## PtSSe, P substituting for Se (site 3 of 4) in a sheet, 1 in 12
PBEsol results
work function Φ: 5.42 eV

## CdNi3O7 (R-3)
r²SCAN results
hole effective mass (harmonic mean over directions): 6.986 mₑ

## TaFr2OCl5 (I4mm)
HISS results
calculated largest gap near E_F: 4.863 eV
calculated energy gap between occupied and unoccupied states: 4.863 eV

## Sc4InAl2N7 (Cm)
HSE06 results
calculated largest gap near E_F: 2.050 eV
calculated energy gap between occupied and unoccupied states: 2.050 eV

## Al3NiHf2 (P63/mmc)
r²SCAN results
electronic DOS in a window of about ±0.4 eV centered on the Fermi energy: 0.770 states/eV per atom

## BiCa2S (R-3m), (11-20) facet, 8.0 Å thick film
optPBE-vdW results
remark: doubtful
electronic DOS in a window of about ±0.2 eV centered on the Fermi energy: 0.351 states/eV per atom

## TaYN2 (Pnma)
PET-MAD-S 1.6 (machine-learned potential) results
bulk modulus B_0: 205 GPa

## K2PbSn2Se4 (C2/m), (010) surface, 4.2 Å film
HSE06 results
E_vac − E_CBM: 3.35 eV